gaseous InMe2(SiMe3), name: dimethyl(trimethylsilyl)indium / binary-encounter-Bethe (BEB) theory on G0W0 levels//ωB97X-D3(BJ) (remark: this method missed its lab check) / peak total electron-impact ionization cross section 25.1 Å²
the reaction MoI3* → MoI2* + I* on Si-terminated hexagonal MoSi2(10-11) / optB88-vdW//rev-vdW-DF2 (remark: this method puts whole depositions too far uphill; the surface itself rearranges) / reaction energy (each species adsorbed separately) -0.37 eV
α-quartz SiO2(0001) slab with geminal silanols at 9.7 per nm², gain peak (mostly the O-H stretch of hydrogen-bonded OH bonded to Hf and Si) in the infrared difference spectrum (after less before, reacting groups only, field normal to the surface, 20 cm-1 line width) of the step O-H* + HfCl4 → O-HfCl3* + HCl, 1.4 nm² cell / r2SCAN+rVV10 (remark: such values missed their lab check in r2SCAN+rVV10; the product may have lower forms) / harmonic wavenumber 3271 cm-1
β-ZrF4 (-111) surface, reaction Zr* + 4 F* + 4 C2H6(g) → Zr vacancy + Zr(C2H5)4(g) + 4 HF(g) at a top Zr atom (originally bonded to 6 F), 1.80 nm² cell / HSE06-D3(BJ)//r2SCAN+rVV10 (remark: r2SCAN+rVV10 missed its lab check on which materials etch) / overall reaction energy per atom removed 12.26 eV
O vacancy with 2 N in place of 2 O beside it near the interface of amorphous Al2O3 on ZnO(11-20), 0.5 Å into the amorphous Al2O3 from interface 1 / HSE06 (remark: one site in one model) / net spin moment (charge state 0) 0.00 μB
amorphous MgAl2O4, one Ar atom, at one cell's bottleneck, in a ring of 3 Al, 3 Mg and 6 O atoms, centred 1.5 Å from the nearest atom of the undisturbed glass, closest contact Ar to Mg 2.57 Å / r2SCAN+rVV10 (remark: a learned potential made the glass; bonds of the glass change) / length of the hop over the barrier 1.3 Å / largest net move of an atom of the glass in the hop over the barrier 1.6 Å / barrier of that single hop from its shallower side (at coarser settings) 0.53 eV / barrier of that single hop from its deeper side (at coarser settings) 0.79 eV
hafnon (hafnium(IV) silicate), Ti–Si defect pair (TiHf–SiHf), charge +1, spin 1/2, about C1 symmetry, nucleus: Ti with 7 O at 1.88 to 2.17 Å, part of the defect, 5.41 Å from the atom with the most spin / HSE06 (remark: transition-metal guests' couplings missed their lab check) / principal ⁴⁷Ti hyperfine value (smallest in size) -0.01 MHz / principal ⁴⁷Ti hyperfine value (middle in size) 0.07 MHz / principal ⁴⁷Ti hyperfine value (largest in size) 0.08 MHz / core-polarization part of the isotropic ⁴⁷Ti hyperfine coupling -0.03 MHz
a-In-Ga-O (cation ratio In:Ga = 3:1), Ga atom (bonded to 5 O; 3.04 Å from the defect) at an O vacancy with one H 2.6 Å away (charge -1; as H on metal; the missing O was bonded to 3 In; the metals nearest to the vacant site are In at 1.6 Å, In at 2.2 Å, In at 2.5 Å, In at 2.8 Å and Ga at 3.0 Å) / HSE06 on r2SCAN geometries (remark: such values missed their lab check; a learned potential made the glass; it may ionize in a larger cell; metals trap two of the electrons, and in HSE06 such forms are almost never as stable as charge +1) / quadrupole coupling C_Q of ⁷¹Ga 23.4 MHz